Calculated properties

formula; symmetry; system; method; remark; result
orthorhombic TiSi2; Fddd, no. 70; phosphorus interstitial migration, at rest P takes a site of Si and pushes that atom out, with a the shortest axis and c the longest, at the highest saddle for diffusion along [100], P next to 5 Ti and 9 Si, host Si displaced off the lattice sites; r²SCAN; rough, from a coarse k-mesh; Ω_rel 17.0 Å^3
gas-phase reaction Rh(CO)3(NO) → Rh(CO)3 + NO; -; -; a collision-limit estimate on ωB97M-V//PBE0-D3(BJ); "not checked against measurements; unsure, as CCSD(T) disagrees"; "maximum possible log10 k∞ at 200 °C, k∞ in s⁻¹ 6.9; maximum possible log10 k∞ at 300 °C, k∞ in s⁻¹ 9.0; maximum possible log10 k∞ at 400 °C, k∞ in s⁻¹ 10.5"
SiH2I(a) → SiH2(a) + I(a) on the Si-terminated (110) face of Mo3Si; -; -; harmonic transition-state theory on RPBE//rev-vdW-DF2; -; "log₁₀ of the forward rate constant kf (s⁻¹) at 200 °C 10.4; log₁₀ of the forward rate constant kf (s⁻¹) at 300 °C 10.8; log₁₀ of the forward rate constant kf (s⁻¹) at 400 °C 11.1; log10 of the backward rate constant in site⁻¹ s⁻¹ at 300 °C and unit coverages 7.6"
amorphous indium gallium oxide with an atomic In:Ga ratio of 1:2; -; "O atom (bonded to 1 In and 2 Ga; 3.08 Å from the defect) at interstitial H (charge -1; as a hydroxyl; nearest metals Ga at 2.3 Å, Ga at 2.6 Å, Ga at 2.7 Å, In at 2.8 Å and Ga at 3.1 Å)"; r²SCAN; "not checked against measurements; a learned potential made the glass; metals trap two of the electrons, and in HSE06 such forms are almost never as stable as charge +1; includes a lasting rearrangement of the glass; without the cell's charged background, about 0.2 eV higher per unit of positive charge; with the core hole its sign may differ"; "O 1s BE shift (initial state only) vs. mean O BE of the defect-free film 0.14 eV; defect-induced initial-state shift in the O 1s binding energy of the same atom -0.27 eV"
V_Si on the Hf/Si-terminated (110) surface of FeB-type HfSi; -; bulk-truncated surface; RPBE; "not checked against measurements; uses lower magnetic states in which it wasn't relaxed; another, rearranged cut of this plane is lower; this ideal face wouldn't be stable in equilibrium"; effective formation energy at 300 °C relative to the stoichiometric bulk crystal 2.08 eV
pristine Mo(110); -; O atom (bonded to C and Si, and to Mo of the surface) of intact adsorbed SiMe3(OMe), coverage 0.89 × 10¹⁴ cm⁻²; RPBE ΔSCF on r²SCAN+rVV10 geometries; its lab check passed, but had no case like this; O 1s core-electron binding energy (CEBE) from EF on a scale anchored to one measured line 532.98 eV
gas-phase electron-impact dissociative ionization e + MoCl4(OH) → MoCl4⁺ + OH + 2e; -; -; r²SCAN-D4//ωB97X-D3(BJ); not checked against measurements; Eth (thermochemical, 0 K) 11.27 eV
Ni at the Σ9 (221)[1-10] symmetric tilt grain boundary in fcc Cu; -; one solute atom per 0.77 nm²; GGA-PBEsol; the same calculation in r2SCAN missed its lab check; ΔE_seg for the most stable segregation site, bulk Cu substitutional reference (negative = attractive) 0.00 eV
Ge; -; interstitial boron atom, defect charge +1, carrier-phonon scattering not included; PBEsol (partly with r²SCAN force constants) + T-matrix and Boltzmann transport; "the same calculation in r2SCAN missed its lab check on dopants that give free carriers; from a small supercell, whose images affect the defect strongly; the host's gap nearly or wholly closes in this functional; the force constants are rough"; "lattice thermal conductivity at room temperature for a defect concentration of 1 × 10¹⁷ cm⁻³ 49.9 W m-1 K-1; lattice thermal conductivity (LTC) with 1 × 10^18 defects/cm^3 at room temperature 49.6 W m-1 K-1; lattice heat conductivity for 1 × 10¹⁹ defects per cubic centimeter at room temperature 46.8 W m-1 K-1; lattice contribution to the thermal conductivity at room temperature with 1 × 10²⁰ defects per cm³ 35.4 W m-1 K-1; lattice thermal conductivity (LTC) with 1 × 10^21 defects/cm^3 at room temperature 21.1 W m-1 K-1"
CH2CH on Al/Ni-terminated NiAl(110) with 6.4 preadsorbed Al(CH3) per nm²; -; slab cell with a surface area of 0.94 nm²; rev-vdW-DF2; the layer rearranges into a higher form than its reference, and a lower one may exist; "net Bader charge of the adsorbate -0.96 e; adsorption-induced work function change -0.03 eV; maximum harmonic vibrational wavenumber of the adsorbate 3018 cm^-1"
dissociative ionization of gaseous Al(O)H into AlH + O⁺ + 2 e⁻ by electron impact; -; -; PBE0-D3(BJ)//ωB97X-D3(BJ); not checked against measurements; Eth (thermochemical, 0 K) 18.85 eV
dissociative ionization of gaseous NbOCl2 into NbCl2 + O⁺ + 2 e⁻ by electron impact; -; -; B2GP-PLYP-D3(BJ)//ωB97X-D3(BJ); not checked against measurements; Eth (thermochemical, 0 K) 21.16 eV
Na–Cl pair (neutral atoms, isolated); -; vs. Ecm, classical scattering on the repulsive part of V(r), lowest state found; scalar-relativistic r²SCAN; not checked against measurements; "cross section for momentum transfer at an energy of 100 eV 2.59 Å²; cross section for momentum transfer at an energy of 300 eV 1.39 Å²; cross section for momentum transfer at an energy of 1000 eV 0.647 Å²; cross section for momentum transfer at an energy of 3000 eV 0.257 Å²"
clean (001) surface of monoclinic WO3; -; ordered monolayer of the carboxylic acid C5H10O2 (R-COOH → RCOO* + H*, R = butyl, H* on a surface anion), coverage 1.84 molecules nm⁻², 1 per surface cell; r²SCAN+rVV10 on rev-vdW-DF2 geometries; "this kind of calculation missed its lab check; such changes were mostly too negative; protons moved, so the layer isn't quite the equation's product"; ΔWF upon coating (vacuum-level offset, band bending not included) -1.44 eV
theta-Al2O3; C2/m; Mg on Al's site, in its lowest form at each charge; HSE; not checked against measurements; "ε(+1/0) − Ev 0.18 eV; linear pressure coefficient of ε(+1/0) − E_VBM -8 meV/GPa; pressure coefficient of EC − ε(+1/0) 54 meV/GPa"
cubic AlOs; Pm-3m, no. 221; N bound to the Os vacancy, N with 2 Al and 3 Os neighbors, including Os vacancy formation, chemical potentials from gaseous N2 for N and the pure element for Os; r²SCAN+rVV10 on rescaled r²SCAN geometries; not checked against measurements; "energy of solution ΔE_sol (ZPE not included) 1.87 eV; solution energy including r2SCAN zero-point energy 1.91 eV"